DFT results

DFT (PBE) gives the HfW (100) surface [Cmmm] (11.7 Å slab) a mean distance to the nearest neighbour of 2.779 Å, a distance between the film's outermost nuclei of 9.984 Å and a shortest distance between two atoms of 2.680 Å.

DFT (PBE) predicts that the MoNTa (100) surface [P4/nmm] (6.2 Å slab) has a mean distance to the nearest neighbour of 2.101 Å, a distance between the film's outermost nuclei of 4.653 Å and a shortest distance between two atoms of 2.009 Å.

DFT (PBEsol) gives the CoNiS2 (10-10) surface [P-3m1] (8.7 Å slab) a mean distance to the nearest neighbour of 2.241 Å, a distance between the film's outermost nuclei of 7.571 Å and a shortest distance between two atoms of 2.185 Å.

DFT (PBE) predicts that the (11-20) surface of NiAgIn3 [P3m1] (9.3 Å film) has a mean distance to the nearest neighbour of 2.705 Å, a distance between the film's outermost nuclei of 7.764 Å and a shortest distance between two atoms of 2.589 Å.